First-principles data

formula  symmetry  case  method  remark  result  experiment
RbB4N4  P-6m2  -  r2SCAN+rVV10  -  lowest of the three principal plasma energies 1.49 eV; E_p,mid/E_p,max of the three principal plasma energies 1; solar-weighted absorptance of a planar surface 61 %; visible light transmittance of a film 10 nm thick 92 %; negative of the ratio of the real to the imaginary part of the permittivity at 1550 nm 4.90; optical reflectivity at a wavelength of 1550 nm 64 %  -
PbCO3  P3221  -  rev-vdW-DF2  -  crystallographic density D_x 6.21 g/cm3; energy relative to the most stable decomposition products 33 meV/atom  PbCO3 (cerussite, Pnma): density 6.5 g/cm³ (approximate value)
Hf2ReH  Immm  (013) surface  r2SCAN+rVV10  perhaps lowered by a distortion  E_surf 2.0 J/m^2  -
W5Mo4Re3C12  P-6  -  r2SCAN  -  crystallographic density D_x 13.54 g/cm3; energy relative to the most stable decomposition products 10 meV/atom; cohesive energy of the solid 7.48 eV/atom; density of states at the Fermi energy 0.17 per eV per atom  -
TiW2O8  Cm  -  r2SCAN+U  -  volume 13 A^3/atom  -
AlTa4Se8  F-43m  -  r2SCAN, with independent particles  -  film extinction coefficient at 193 nm 2.66; refractive index n of the film at 193 nm 2.37; absorber thickness for OD = 3 at λ = 193 nm 39 nm  -
(11-1) CaBi2O4 surface  C2/c  -  r2SCAN  -  E_surf 0.4 J/m^2  -
Y2MgBe2Si2O10  P21/c  temperature: 300  Boltzmann equation in PET-MAD, on a structure that the potential relaxed and DFT didn't  -  coherence fraction κ_C/κ_L at 300 K (MLIP, BTE) 9.54 %; 4-phonon scattering normalised by total scattering for heat-transporting modes at 300 K (phonon Boltzmann equation, MLFF) 2.8 %; κ-weighted median phonon MFP (MLIP, BTE, 300 K) 25.6 nm; lattice contribution to the a-axis thermal conductivity at 300 K (MLFF + BTE) 7.28 W m⁻¹ K⁻¹; b-axis lattice thermal conductivity at 300 K (machine-learned interatomic potential, phonon BTE) 5.21 W m⁻¹ K⁻¹; phonon thermal conductivity along the c axis at 300 K from the BTE with an ML potential 7.17 W m⁻¹ K⁻¹  -